Computed values

H adatom on Ru(0001) already carrying 3.9 C₂H₅ species/nm², 1.02 nm² surface supercell / rev-vdW-DF2 / net Bader charge on the adsorbate: -0.26 e / work function change on adsorption: 0.01 eV / highest harmonic wavenumber of the adsorbate: 1114 cm-1
rearranged form of amorphous SiO2 with F, one impact of a neutral 5 eV F atom, incident along the normal, aimed at a point 0.1 Å from the highest Si atom, on a line that passes 0.89 Å from F 0.8 Å above the top and 0.10 Å from Si 0.4 Å below the top, slab at 0 K / PBEsol on r²SCAN geometries (remark: not checked against measurements; one trajectory, not a mean; a learned potential made the glass) / lasting energy change (of the relaxed slab holding the F and whatever left it, at rest, over the untouched slab and the free projectile): -1.33 eV
amorphous indium-gallium oxide (1:1 In:Ga), Ga atom (bonded to 4 O; 3.11 Å from the defect) at an O vacancy (charge 0; the missing O was bonded to 2 In and 1 Ga; nearest metals In at 1.8 Å, In at 2.3 Å, Ga at 3.0 Å, Ga at 3.1 Å and Ga at 3.3 Å) / DFT (r2SCAN) (remark: not checked against measurements; a learned potential made the glass; with the core hole its sign may differ) / initial-state Ga 1s binding-energy shift (relative to its element's mean in the defect-free film): 0.07 eV / initial-state Ga 1s binding-energy shift (relative to the same atom without the defect): 0.06 eV
amorphous In-Zn oxide (In:Zn = 2:1), O atom (bonded to 4 In; 3.04 Å from the defect) at an O vacancy holding one H (charge +1; as H on metal; the missing O was bonded to 4 In; nearest metals In at 2.1 Å, In at 2.2 Å, In at 2.6 Å, In at 3.0 Å and In at 3.5 Å) / HSE06 on r²SCAN geometries (remark: such values missed their lab check; a learned potential made the glass) / quadrupole coupling C_Q of ¹⁷O: -2.36 MHz